Y₂SbSe (R3̄m) by r2SCAN meta-GGA -> elastic stiffness c13 52.26 GPa, elastic stiffness c33 110.5 GPa, elastic stiffness c44 60.78 GPa, VRH Poisson's ratio 0.245, longitudinal sound velocity v_l (polycrystalline) 4.708 km/s, shear sound speed (polycrystalline) 2.736 km/s
CrTiSi₃C₅ (P3m1) by DFT-LDA -> cell volume per atom 10.8 Å³ per atom
Ti2RhPtIn2 (P-6m2) by HSE06 hybrid DFT -> density of electronic states g(E) within roughly 0.2 eV on either side of the Fermi level 0.358 states/eV per atom, isotropic shear modulus μ (Hill approximation) 37.71 GPa, E_VRH 104.8 GPa, elastic stiffness c11 246.3 GPa, elastic stiffness c12 167.0 GPa, elastic stiffness c13 73.97 GPa
Ba₃P₂O₂Se₆ (P3̄m1), -1.5% biaxial strain in the (0001) plane by r2SCAN meta-GGA -> theoretical smallest direct gap 1.399 eV
Ir₂CuZn (P4mm) by DFT (PBEsol) -> density of electronic states g(E) within roughly 0.2 eV on either side of the Fermi level 0.711 states/eV per atom, mean Fermi speed 3.627 10⁵ m/s, isotropic shear modulus μ (Hill approximation) 100.7 GPa, E_VRH 262.0 GPa, elastic stiffness c11 426.2 GPa, elastic stiffness c12 127.8 GPa
HfZrS₃Te (Cm), -1.5% biaxial strain in the (100) plane by r2SCAN+D3(BJ) -> unit cell dimension a 14.14 Å, lattice parameter b 3.678 Å, c 6.346 Å, mass per unit volume 5.553 g/cm³, average nearest-neighbor distance ⟨d_NN⟩ 2.583 Å, shortest S–neighbor distance in the first coordination shell 2.506 Å
MgGeZn₂S₄ (Pmm2) by DFT (PBEsol) -> electron band mass 0.41 m_0
Mg₃Zn₄S₇ (R3m) by DFT-LDA (remark: doubtful: it includes the strain energy of another functional's geometry) -> E_form -1.13 eV/atom
Rh5Cu (P4/mmm) by HISS -> theoretical VBM–CBM gap 0.00 eV
K₃RbCl₄F₄ (Amm2) by HSE03 -> isotropic shear modulus μ (Hill approximation) 6.62 GPa, E_VRH 17.87 GPa, Γ-point frequency of the computational cell's topmost phonon branch 486.3 cm⁻¹, alloy formation enthalpy from the I4/mmm parent compounds RbClF and KClF 3.953 meV atom⁻¹, VRH Poisson's ratio 0.350, longitudinal sound velocity v_l (polycrystalline) 3.413 km/s
Ti₄PdInC₂ (P6̄m2) by DFT (PBEsol) -> E_form -0.74 eV/atom
SrCu₂O₄ (Pmna) by r2SCAN meta-GGA -> mass per unit volume 4.835 g/cm³, average nearest-neighbor distance ⟨d_NN⟩ 1.929 Å, unit cell dimension a 5.346 Å, lattice parameter b 4.237 Å, c 8.451 Å, average distance from the Sr site to its 8 nearest neighbors 2.575 Å